First-principles data

## Sr2Rh5Sn4 intermetallic (space group No. 69)
DFT (r2SCAN) results
CIELAB lightness L*: 76
CIE a*: 2
CIELAB b*: 7
C*ab: 7

## La3MgO (space group Pm-3m)
r²SCAN+rVV10 results
CIELAB lightness L*: 86
CIE a*: -2
CIELAB b*: 5
C*ab: 6

## Ba3Pd3Au2 intermetallic (space group No. 63)
DFT (r2SCAN) results
CIELAB lightness L*: 70
CIE a*: -1
CIELAB b*: 1
C*ab: 2

## LaIr2B2 (lanthanum iridium boride) (space group No. 70)
DFT (r2SCAN) results
CIELAB lightness L*: 69
CIE a*: -1
CIELAB b*: -8
C*ab: 9